Simulation summary

With HSE06, we obtain for Ga substituting for Hf near the a-HfO2/a-InGaZn4O7 interface (7-coordinated site (all O) in amorphous HfO2, 0.4 Å away from interface 2) (remark: one site in one model; involves a charge at which the stack's own anions bond to each other; this method missed its lab check) a +1/-1 trap level above the valence band edge of amorphous InGaZn4O7 of 1.58 eV, an E_CBM(a-InGaZn4O7) − ε(+1/-1) of 0.89 eV, a +1/-1 trap level above the valence band edge of amorphous HfO2 of 1.59 eV and an E_CBM(a-HfO2) − ε(+1/-1) of 3.97 eV.